Simulation summary

the third transition state in the aqueous cleavage of the Sn-O bond of Sn(OH)3-OSn(OH)3 (a cluster model of SnO2) by HF, 6 further explicit waters, etchant at 1 mol/L, a path on which the metal first binds the new group; at this point: Sn-O breaks by ωB97M-V/SMD//B3LYP-D4 (remark: the vibrations don't confirm a saddle) => intrinsic atomic orbital (IAO) charge on the Sn center 2.01 e, leaving O atom charge (IAO) -0.72 e